When the (N_As + Sn_Ga) complex in gallium arsenide is calculated with hybrid DFT (HSE06), the association energy ((N_As–Sn_Ga)• formed from N_As× + Sn_Ga•, energy released on pairing) is -0.04 eV, the association energy ((N_As–Sn_Ga)× formed from N_As× + Sn_Ga• + e⁻, energy released on pairing) is 0.28 eV and the association energy ((N_As–Sn_Ga)′ formed from N_As× + Sn_Ga• + 2 e⁻, energy released on pairing) is 0.50 eV.
We ran hybrid DFT (HSE06) on the (Al_Si + P_Si) complex in hafnium silicate (I41/amd, no. 141) (remark: Al_Si–P_Si(-2) has rearranged away from the named sites) and found that its association energy ((Al_Si–P_Si)′′ formed from Al_Si′ + P_Si′, energy released on pairing) is -0.17 eV.